## ordered Cs$_{0.5}$Rb$_{0.5}$ZnAs in P$\bar{3}$m1
DFT-PBEsol results
elastic Debye temperature: 236.0 K

## Pb$_6$S$_5$Se in C2/m
DFT-PBEsol results
elastic Debye temperature: 226.1 K